First-principles data

compound  symmetry  method  real part of the dielectric function at 633 nm  imaginary permittivity ε″ at 633 nm
Y2AgAu  Fm-3m, No. 225  r²SCAN  -3.6  5.7
BaAu3Sn4  P4/mmm, No. 123  r²SCAN  -6.4  19
Ba2Au4Ge3Si  P-4m2, No. 115  r²SCAN  -3.3  13
Zr2Pd3Pt3  Pmmm, No. 47  r²SCAN  31  44